When the (110) surface of BiTaO4 (space group I41/amd) (10.5 Å film) is calculated with DFT (PBEsol), the ⟨dNN⟩ is 1.922 Å, the height difference between the highest and lowest nuclei in the film is 9.835 Å and the shortest interatomic contact is 1.831 Å.
We ran r2SCAN meta-GGA on ThRu2B2 (001) (space group Fddd) (slab thickness = 5.0 Å) and found that its E_vac − EF is 3.13 eV.
We ran r2SCAN meta-GGA on the point defect H_i^0 in A15 Nb3Pb (supercell of 32 atoms) and found that its average DOS within approximately ±0.4 eV of the Fermi level is 1.006 states/eV per atom.
When the point defect Ti_Al^0 (site 3 of 3) in TiTaAl6 (space group Cmmm) (32-atom supercell at +1.5% (001) epitaxial strain ({110} in tetragonal indexing), pure-element chemical potentials) is calculated with DFT (PBE) (remark: doubtful: it includes the strain energy of another functional's geometry), the formation energy E_f is 0.45 eV.
We ran DFT (PBE) on tantalum diphosphide (100) (space group C2/m) (slab thickness = 3.9 Å) and found that its E_vac − EF is 4.17 eV.
When the point defect v_Te^0 (site 6 of 7) in Mo2V2SeTe7 (space group P3m1) (36-atom cell, μi = μi(pure element)) is calculated with MACE-MPA-0 (machine-learned potential) (remark: doubtful: it includes the strain energy of another functional's geometry), the formation energy E_f is 0.42 eV.
When WIrRu2O8 (space group P2/m) is calculated with rSCAN, the average DOS within approximately ±0.4 eV of the Fermi level is 0.558 states/eV per atom.
We ran DFT (PBE) on the point defect In_Ge in quartz-type germanium(IV) oxide (In doping level: 16.7%) and found that its net μ_spin per cell is 1 μB and its largest atomic spin magnetic moment is 0.140 μB.